SmCo2B2 in I4/mmm / DFT-PBEsol / PBEsol orientation-averaged coefficient of linear thermal expansion α at room temperature in the full quasiharmonic approximation 7.3 ppm/°C / absolute ratio of negative- to positive-Grüneisen mode contributions to thermal expansion at room temperature (PBEsol) 0.0 %